First-principles data

Crystal & Theory & Remark & n-type Schottky barrier [eV] & p-type Schottky barrier [eV] \\
\hline
Im3̄m Na (111) on top of Pn3̄m Cu₂O (111) & r2SCAN+rVV10 with HSE06 band edges & this method failed a lab check: a barrier's change between two metals on one substrate & 0.420 & 1.53 \\